Calculated properties

AuSb2F12 (P-1) | r2SCAN+rVV10 | vibrational free energy (50 K) 54 meV/atom | vibrational free energy (100 K) 51 meV/atom | vibrational free energy (200 K) 36 meV/atom | vibrational free energy (298 K) 13 meV/atom | vibrational free energy (600 K) -97 meV/atom | vibrational free energy (1000 K) -299 meV/atom